compound; symmetry; theory; result
Ba2CePaS6; P2_1/c; r2SCAN+rVV10; formation energy -2.29 eV/atom
Br3Ce2N; I4_1/a; r2SCAN+U; "field gradient Vzz (N) 0.70 ×10²¹ V/m²; field gradient's asymmetry (N) 0.97; quadrupole coupling size (N) 0.344 MHz; highest NQR line (N) 0.341 MHz"